orthorhombic Hg5STe4 (Imm2, #44) / PBEsol (remark: without LO-TO splitting) / highest optical phonon frequency at Γ: 238 1/cm
cubic Ti3AuN (Pm-3m, #221), under biaxial strain of +3% in the (001) plane, other dimensions fixed / HSE06 (remark: without LO-TO splitting) / highest optical phonon frequency at Γ: 635 1/cm
monoclinic Gd3Na2InS6 (C2/m, #12) / PBEsol (remark: without LO-TO splitting) / highest optical phonon frequency at Γ: 255 1/cm
rhombohedral CdZnS2 (R3m, #160) / r2SCAN (remark: without LO-TO splitting) / highest optical phonon frequency at Γ: 338 1/cm
tetragonal TiWV2Ge2 (P4mm, #99) / r2SCAN (remark: without LO-TO splitting) / highest optical phonon frequency at Γ: 330 1/cm
orthorhombic Hf3ZrN4 (Cmmm, #65) / PBEsol (remark: without LO-TO splitting) / highest optical phonon frequency at Γ: 538 1/cm
trigonal ZrHf3Al2C2 (P3m1, #156) / PBEsol (remark: without LO-TO splitting) / highest optical phonon frequency at Γ: 607 1/cm
Mg2ZnS3 (Cc), on the lattice of Mg2ZnSe3 / PBEsol (remark: without LO-TO splitting) / highest optical phonon frequency at Γ: 275 1/cm
orthorhombic Ca3YLu2Ni6 (Cmmm, #65) / r2SCAN (remark: without LO-TO splitting) / highest optical phonon frequency at Γ: 212 1/cm
In2AlPSb2 (I-4m2) / LDA (remark: without LO-TO splitting) / highest optical phonon frequency at Γ: 335 1/cm
trigonal TlBiCl6 (P312, #149) / SevenNet-0+D3(BJ) (machine-learned potential) (remark: without LO-TO splitting) / highest optical phonon frequency at Γ: 244 1/cm
monoclinic Pd2InF8 (C2/m, #12), uniaxially strained by -0.5% along [010] / PET-MAD-S 1.6 (machine-learned potential) (remark: without LO-TO splitting) / highest optical phonon frequency at Γ: 586 1/cm